Simulation summary

- β-zinc tetraborate, substitutional Al impurity at the B site (Al_B) (site 1 of 2), on 1 of 16 sublattice sites: HSE06 calculated widest gap in the density of states around E_F 7.375 eV, calculated HOMO-LUMO gap 7.375 eV
- Ba3 Ni1 O9 Sb2 (space group No. 164): PBEsol D(E) averaged from about 0.4 eV below to about 0.4 eV above E_F 0.271 states/eV per atom, spin polarization near E_F -69.00 %, largest atomic spin magnetic moment 1.572 Bohr magnetons
- Ag1 Bi1 Mg1 (space group No. 216): HSEsol calculated E_gap 0.00 eV
- As5 Ga3 In5 P3 (space group No. 25), neutral vacancy on the In sublattice (V_In) (next to 3 As and 1 P), vs. pure elements, 32 atoms/cell: HSE06 (remark: doubtful: it includes the strain energy of another functional's geometry) energy of formation 4.38 eV
- Pt1 Se4 Sn1 (space group No. 12), substitutional S impurity at the Se site (S_Se) (next to 2 Pt and 1 Sn), on 1 of 24 sublattice sites: HSE06+D3(BJ) (remark: doubtful: the reference from which the result counts may be unsound) substitution energy E_sub -0.09 eV
- As1 Au2 O8 P1 (space group No. 81): HSE06 θ_D from the mean sound velocity 352.0 K
- Ge1 Si7 Sn8 (space group No. 81), neutral vacancy on the Sn sublattice (V_Sn) (site 4 of 4), vs. pure elements, 32 atoms/cell: rev-vdW-DF2 (remark: doubtful: it includes the strain energy of another functional's geometry) energy of formation 0.91 eV
- Al6 Co1 Cu2 Ni3 (space group No. 38), neutral vacancy on the Cu sublattice (V_Cu) (14-fold site), 24 atoms per supercell: HSE12 D(E) averaged from about 0.4 eV below to about 0.4 eV above E_F 0.247 states/eV per atom
- Sc6Pd2GaSn3 (space group I4mm): SevenNet-l3i5 (machine-learned potential) average volume per atom 20.9 Å^3/atom
- Ag1 Ti2 (100) surface (space group No. 139), 7.3 Å thick layer: LDA D(E) averaged from about 0.2 eV below to about 0.2 eV above E_F 1.445 states/eV per atom
- Ba2 O3 Zn1 (space group No. 15), substitutional Ru impurity at the Zn site (Ru_Zn), on 1 of 4 sublattice sites: WC (remark: doubtful: a missing or small moment may come from starting with too little spin, or none) net spin magnetic moment per cell 2 Bohr magnetons, largest atomic spin magnetic moment 1.421 Bohr magnetons
- Al1 Sb2 Ti5 (space group No. 140): PET-OMAD-S (machine-learned potential) (remark: without LO-TO splitting) top zone-centre optical mode 446 cm⁻¹